Calculated properties

rhombohedral CaLa3In8 [R3m] / DFT-r2SCAN / volume per atom: 27.2 Å^3/atom
monoclinic In2BiSbS4 [P2/m] / DFT-HSE06 (remark: doubtful: it includes the strain energy of another functional's geometry) / enthalpy of mixing ΔH_mix from the R-3m end members InBiS2 and InSbS2: -1.034 meV per atom
Nb3Si2 [P4/mbm] / r2SCAN+SOC (remark: doubtful: it includes the strain energy of another functional's geometry) / formation energy per atom: -0.71 eV/atom
tetragonal RhNiAl2 [P4/mmm], platinum substitutional on rhodium (Pt_{Rh}) (next to 8 Al and 6 Ni), Pt doping level: 8.33% / DFT-PBEsol / mean density of states in a window of roughly ±0.4 eV centred on EF: 0.494 states/eV per atom
La2Pd3ZnGe4 [C222], Cu substituting for Ge (site 2 of 3), 1 in 12 / optB88-vdW (remark: doubtful: it includes the strain energy of another functional's geometry) / substitution energy: 0.60 eV
rhombohedral RbScTe2 [R-3m], bismuth substitutional on tellurium (Bi_{Te}), 1 of 14 replaced / DFT-r2SCAN / cell parameter a: 4.308 Å / lattice parameter c: 25.63 Å / atomic volume change ΔΩ/Ω0: -0.012 %
rhombohedral Ba2La2NiTe2O12 [R-3], neutral lanthanum vacancy (V_{La}), supercell size: 38 atoms / DFT-r2SCAN / net magnetic moment of the simulation cell (spin only): 7 Bohr magnetons / largest single-site spin moment (m_max): 1.899 Bohr magnetons
monoclinic HfTaVSi6 [P2], arsenic substitutional on silicon (As_{Si}) (next to 1 Hf, 5 Si, 1 Ta and 3 V), 1 of 24 replaced / DFT-HSE06 / substitution energy: 0.19 eV